Calculated properties

Formula & Space group & Functional & Remark & Intrinsic σ/τ at 600 K [×10¹⁸ per Ω m s] & Intrinsic σ/τ at 900 K [×10¹⁸ per Ω m s] \\
\hline
Bi3SbS6 & P21/m & r²SCAN+SOC & The undoped crystal's own electrons and holes change the coefficient by 10 μV/K or more up to 10¹⁹ per cm³ at 900 K, and the second set's often at heavier doping and lower temperature too. Those values, of which some even have their sign reversed, hang on the gap, and on giving electrons and holes the same relaxation time. r2SCAN usually makes a gap too narrow. HSE06 gives these bands a gap of 1.19 eV & 0.0014 & 0.041 \\